When H₄PtSr₂ in I4/mmm, no. 139 is calculated with optB88-vdW, the hole conductivity effective mass (directional harmonic mean) is 0.557 m_0, the arithmetic mean of the Voigt and Reuss shear moduli is 25.21 GPa, the modulus of elasticity (Hill average) is 63.90 GPa, the c11 is 91.03 GPa and the c12 is 20.46 GPa.
When Hf₂IrMn₃ in R3̄m, no. 166 (biaxial ε_∥ = -3%, (112̄0) plane) is calculated with PBEsol (remark: not the ground state; doubtful; without LO-TO splitting), the highest-frequency Γ mode without LO–TO splitting is 347 cm^-1.